Computed values

| crystal | space group | case | method | remark | result |
|---|---|---|---|---|---|
| BaNbSbO$_6$ | #149 | - | HLE17 | - | hole mass (harmonic mean over directions) 2.721 m_e; median energy of the optical transitions 8.085 eV |
| Sc5Ga3N8 | P2/m | - | mBEEF | - | hole mass (harmonic mean over directions) 0.554 m_e |
| TiPt2Se5Te | Cm | - | r2SCAN+rVV10 | doubtful: the gap is so narrow that the bands may be inverted | hole mass (harmonic mean over directions) 0.657 m_e |
| ordered Sn$_{0.5}$Ge$_2$Si$_{0.5}$N$_4$ | #82 | - | r²SCAN | doubtful | hole mass (harmonic mean over directions) 1.489 m_e |
| AsSeF | #4 | - | rMS-RPBEl | - | hole mass (harmonic mean over directions) 0.850 m_e |
| ordered Hf$_{0.75}$Zr$_{0.25}$O$_2$ | #166 | at 15 GPa | PBEsol | - | hole mass (harmonic mean over directions) 0.699 m_e |
| ordered PbCd$_2$Se$_{1.5}$Te$_{1.5}$ | #8 | at 4.5 GPa | r²SCAN | - | hole mass (harmonic mean over directions) 0.595 m_e |
| CaH$_2$Te$_2$ | #164 | - | MS1 | - | hole mass (harmonic mean over directions) 0.623 m_e |
| PbMg2Zn2SeTe4 | Cm | - | r²SCAN | - | hole mass (harmonic mean over directions) 0.645 m_e |
| ordered Mg$_2$Sn$_{0.5}$Si$_{0.5}$O$_4$ | #156 | - | PBEsol | - | hole mass (harmonic mean over directions) 3.388 m_e |
| Cs4CdZnPb2 | C2/m | - | PBEsol | - | hole mass (harmonic mean over directions) 0.574 m_e |
| C$_{14}$H$_8$Se$_2$ | #14 | - | TASK | - | hole mass (harmonic mean over directions) 3.367 m_e |